Simulation summary

alpha-Ga2O3, Ni at an interstitial site, q = +2, S = 2/2, n_def = 1×10²⁰ cm⁻³, without phonon–carrier scattering, orientational average by HSE06 (partly with r2SCAN force constants) + T-matrix and Boltzmann transport (remark: the same calculation in r2SCAN missed its lab check on dopants that give free carriers; the defect's scattering is probably a little low; leaves out scattering by the defect's spin or reorientation) -> lattice thermal conductivity at 300 K (free paths limited by boundaries to 20 nm) 4.89 W/(m K), lattice thermal conductivity at 300 K (free paths limited by boundaries to 100 nm) 7.05 W/(m K), lattice thermal conductivity at 300 K (free paths limited by boundaries to 1000 nm) 10.1 W/(m K)
ZnO, Br at the O position, defect charge +1, concentration 1e20 cm⁻³, carrier-phonon scattering not included by PBEsol (partly with r2SCAN force constants) + T-matrix and Boltzmann transport (remark: the same calculation in r2SCAN missed its lab check on dopants that give free carriers; the defect's scattering is probably a little low) -> lattice thermal conductivity at 300 K (perpendicular to c) 27.8 W/(m K), lattice thermal conductivity at 300 K (along c) 31.7 W/(m K)